First-principles data

1,3-dimethylimidazol-2-ylidene adsorbed on bare Mo(110), coverage 0.89 per nm², intact by rev-vdW-DF2 → shortest bond length between an C atom of the adsorbate and an Mo atom of the surface 2.12 Å
CH3CH2CH2CH/Rh(211) adsorption system by RPBE//rev-vdW-DF2 (remark: the same calculation in rev-vdW-DF2 missed its lab check) → formation energy referenced to gas-phase CH4 and H2 3.31 eV
gaseous Ta(OEt)3, name: triethoxotantalum by ωB97M-V//ωB97X-D3(BJ) (remark: the ion is at best metastable) → Ta 5d character of the excess-electron orbital in the relaxed anion 82 %, Ta 6s character of the excess-electron orbital in the relaxed anion 6 %, contribution from outside the free atoms' occupied shells to the extra electron's orbital in the optimised anion 6 %, RMS radius of the excess-electron orbital in the relaxed anion 1.6 Å
β-Si3N4(0001) slab terminated by 6.0 NH2 and 6.0 NH per square nanometer of surface, C atom (in C6O6W; bonded to O and W, and to N of the surface) of reacted W(CO)6 (turned into C6H2NO6W (with NH2 from the slab, on Si)), coverage 0.67 per nm² by PBEsol ΔSCF on r²SCAN+rVV10 geometries (remark: its lab check passed, but had no case like this; other products may be lower; less sure, as electrons probably drifted into a level that the hole pulls down) → E_B(C 1s) (adsorbate-free surface E_vac = 0, calibrated to one experimental line) 290.82 eV
Cl-loss channel forming Si(SiH3)⁻ in DEA to gaseous Si(SiH3)Cl by r²SCAN-D4//ωB97X-D3(BJ) (remark: not checked against measurements) → 0 K thermochemical threshold energy 2.33 eV
the gas-phase abstraction Ir(EtCp)(cod) + CH3 → Ir(cyclo[CH2CH2CHCHCH2CHCHCH])(EtCp) + CH4, cod: 1,5-cyclooctadiene by ωB97M-V//ωB97X-D3(BJ) (remark: this method missed its lab check on activation energies) → activation enthalpy at 298 K relative to the separated reactants on the doublet surface 35.7 kJ/mol
gaseous Al(NH2)3, name: triamidoaluminium by ωB97M-V//ωB97X-D3(BJ) → N(2p) character of the hole left by vertical ionisation 99 %, root-mean-square orbital radius r_rms of the electron removed by vertical ionization 1.9 Å
polar Pca2₁ phase of Hf0.5Zr0.5O2 with 18.8 cat.% Lu and compensating vacancies on 4.69% of O sites, stress-free, one quasi-random Hf13Zr13Lu6O61 cell, single domain, axis 1 the long one and 3 along the polarization as counted from fluorite by r²SCAN+rVV10 (remark: the polar phase is strongly distorted) → clamped-ion piezoelectric coefficient e33 0.41 C m⁻², internal-strain contribution to the piezoelectric constant e33 -0.86 C m⁻², clamped-ion elastic stiffness constant c33 426 GPa
wurtzite AlN with 8.33% Be and 8.33% Si on the cation sublattice, stress-free, one quasi-random Al40Be4Si4N48 cell by LDA → piezoelectrically stiffened longitudinal sound velocity along the c axis 10.89 km/s
an isolated pair of neutral Zr and Bi atoms, lowest electronic state found, classical scattering by the repulsive part of the potential, by centre-of-mass energy by scalar-relativistic CCSD(T) (remark: not checked against measurements; less sure, as one determinant describes the pair poorly) → momentum-transport cross section for collisions at 100 eV 5.95 Å², momentum-transport cross section for collisions at 300 eV 3.74 Å², momentum-transport cross section for collisions at 1000 eV 2.10 Å², momentum-transport cross section for collisions at 3000 eV 1.16 Å²
polar orthorhombic (Pca21) ZrO2 with Be on 3.12% of the cation sites and compensating vacancies on 1.56% of the O sites, (111) film at 0% biaxial strain, one quasi-random Zr31BeO63 cell by PBEsol (remark: not checked against measurements) → unit-cell edge length a 5.260 Å, unit-cell dimension along the b axis 5.066 Å, lattice parameter c 5.052 Å
CuAu-I ordered InGaAs2 (P-4m2), Pt-for-Ga substitution (Pt_Ga), net spin 0 μB at charge +1 and 1 μB at charge 0 by r2SCAN (remark: the spin is unsure) → total mass-weighted distortion ΔQ (+1/0) 1.53 amu^½ Å, largest atom displacement on changing charge state, +1/0 0.06 Å
an O vacancy near the interface of SiO2 on the polar faces of GaN, 3.6 Å into the amorphous SiO2 from interface 1, the Ga face, (0001), of GaN against SiO2, at a site bonded to 2 Si by HSE06 (remark: one site in one model) → net spin magnetic moment in charge state +2 0.00 μB, shortest Si···Si separation across the vacancy, charge state +2 5.77 Å
gas-phase ion-pair formation e⁻ + BH3(thf) → BH2(thf)⁺ + H⁻ + e⁻, thf: tetrahydrofuran by r²SCAN-D4//ωB97X-D3(BJ) (remark: not checked against measurements) → 0 K thermochemical threshold energy 8.27 eV
gas-phase dissociation BH(NMe2)⁻ → BH⁻ + NMe2 by ωB97M-V//ωB97X-D3(BJ) (remark: not checked against measurements; the ion is at best metastable) → 0 K dissociation energy 4.40 eV
the reaction SiH3Br* → SiH2Br* + H* on Si-terminated hexagonal MoSi2(10-11) by harmonic transition-state theory on rev-vdW-DF2 (remark: this method missed its lab check on barriers; the saddle is mainly another motion than the bond's breaking; further bonds break past the saddle) → 200 °C forward rate constant, log10(k/s⁻¹) 9.8, 300 °C forward rate constant, log10(k/s⁻¹) 10.1, 400 °C forward rate constant, log10(k/s⁻¹) 10.4, 300 °C reverse rate constant per site at unit coverages, log10(k/s⁻¹) 3.3, log10 of the probability of reaction per surface impingement from the gas at 300 °C -2.0